Calculated properties

Calculations on Ca3Nb2O8 in C2/m with RS-DDH yield a calculated band gap E_g of 6.56 eV.
Calculations on a two-dimensional crystal of monoclinic HfZrS3Se in C2/m (2 layers) with LDA yield an ionization potential of 6.24 eV.
Calculations on trigonal Na2TeF6 in P312 with WC yield a V/N of 15.7 Å³/atom.
Calculations on the (110) cubic VW3 surface in Fm-3m (8.8 Å film) with mBEEF (remark: doubtful) yield a density of states N(E) averaged over approximately E_F ± 0.2 eV of 0.660 states/eV per atom.
Calculations on As substituting for P in InAl3N3P in Pm (1 in 4) with r²SCAN yield a cell parameter a of 5.600 Å, a cell length b of 3.370 Å, a c-axis lattice parameter of 5.859 Å, an average distance from the dopant site to its 4 nearest neighbors of 2.349 Å and a relative change in volume per atom of 0.726 %.
With r²SCAN+rVV10, we obtain for the (11-20) trigonal V2CoNi2Si4 surface in P3m1 (7.5 Å film) a density of states N(E) averaged over approximately E_F ± 0.2 eV of 0.459 states/eV per atom, a spin polarization around the Fermi energy of 53.81 % and a maximum site-projected spin moment of 2.547 μ_B.
With r²SCAN, we obtain for the neutral O vacancy (V_O) (site 2 of 4) in tetragonal Ba4Sc3O10 in I4/mmm (34-atom cell, from the pure elements) a formation energy of -0.35 eV.
Calculations on monoclinic Ga7Al3 in C2/m with SOGGA yield a density of states N(E) averaged over approximately E_F ± 0.2 eV of 0.369 states/eV per atom.
Calculations on the (110) orthorhombic CaLa3Pt2 surface in Pmc21 (13.0 Å film) with GGA-PBEsol yield a density of states N(E) averaged over approximately E_F ± 0.2 eV of 1.015 states/eV per atom.
Calculations on In6P2As3Sb in Pmm2 with GGA-PBEsol yield a V/N of 28.2 Å³/atom.
With r²SCAN+rVV10, we obtain for Cr replacing Ni (Cr_Ni) in tetragonal NiTa2O6 in P42/mnm (12.5% Cr) a net μ_spin per cell of 16 μ_B and a maximum site-projected spin moment of 2.559 μ_B.
With HSE06, we obtain for the (110) cubic CoFe surface in Pm-3m (7.9 Å film) a work function of 4.72 eV.
With HISS, we obtain for the neutral Se vacancy (V_Se) in monoclinic Sc3Bi2Se in C2/m (36-atom cell) a density of states N(E) averaged over approximately E_F ± 0.4 eV of 0.342 states/eV per atom.
Calculations on the (100) tetragonal SrCu2SiS4 surface in I-42m (15.3 Å film) with LDA yield an ionization potential of 4.87 eV.
With PET-OMat-S (machine-learned potential), we obtain for cubic Mg3CdGe2 in Pn-3m a G_H of 25.23 GPa, an isotropic Young's modulus in the Voigt–Reuss–Hill (VRH) scheme of 63.56 GPa, a largest normal-mode wavenumber at the simulation cell's Brillouin-zone center of 270.2 cm^-1, an energy relative to the composition-weighted average of Mg2Ge and Cd2Ge in their Fm-3m forms of -2.353 meV atom⁻¹, an isotropic Poisson ratio (VRH) of 0.260 and a polycrystalline longitudinal elastic wave velocity v_l of 4.377 km s⁻¹.
Calculations on the neutral Ga vacancy (V_Ga) in triclinic Ba2GaSnP in P-1 (30-atom cell, from the pure elements) with HSE06 (remark: doubtful: it includes the strain energy of another functional's geometry) yield a formation energy of 1.45 eV.